Calculated properties

K2Na2OBr2 (I4/mmm) / PBE+D3(BJ) / formation energy: -1.53 eV/atom
La2RuMnO6 (Fm-3m) / DFT-r2SCAN (remark: doubtful: it includes the strain energy of another functional's geometry) / formation energy: -2.61 eV/atom
NaAsNCl (R3m) / r²SCAN+D3(BJ) (remark: doubtful: it includes the strain energy of another functional's geometry) / formation energy: -0.46 eV/atom
GaAlSb2 (Cm) / DFT-PBEsol / formation energy: -0.10 eV/atom